Computed values

- a-SiO2 with 4.1 surface OH sites per nm², band of the antisymmetric Si-O stretch of OH bonded to Si (mixed with the bend of OH bonded to Si; one mode per cell) at the reacting site after the step O-H* + SiMe3Cl → O-SiMe3* + HCl, 1.5 nm² cell: PBEsol (remark: such values missed their lab check in r2SCAN+rVV10; one small patch, and a learned potential made the glass; the product may have lower forms) harmonic wavenumber 1033 cm-1
- amorphous Si3N4 slab bearing 4.3 NH2 and 4.3 NH per square nanometer of surface, band of the antisymmetric N-H stretch of hydrogen-bonded NH2 bonded to Si (one mode per cell) at the reacting site before the step N-H* + HfCl4 → N-HfCl3* + HCl, 1.2 nm² cell: r2SCAN+rVV10 (remark: such values missed their lab check in r2SCAN+rVV10; one small patch, and a learned potential made the glass) harmonic wavenumber 3643 cm-1, harmonic wavenumber with D in place of H 2690 cm-1
- m-HfO2(-111) surface without adsorbates, band of the rock of CH3 bonded to Si (the highest in wavenumber of 3 such; 2 modes per cell) at the reacting site after the step SiMe2(NMe2)2 → SiMe2(NMe2)* + NMe2*, 1.3 nm² cell: rev-vdW-DF2 (remark: such values missed their lab check in r2SCAN+rVV10; the product may have lower forms) harmonic wavenumber (intensity-weighted mean) 819 cm-1
- a-InGaZnO4 with 6.9 surface OH sites per nm², band of the bend of OH bonded to Ga (one mode per cell) at the reacting site before the step O-H* + Si2Cl6 → O-Si(SiCl3)Cl2* + HCl (SiCl3 = trichlorosilyl), 1.2 nm² cell: PBEsol (remark: such values missed their lab check in r2SCAN+rVV10; one small patch, and a learned potential made the glass) harmonic wavenumber 1016 cm-1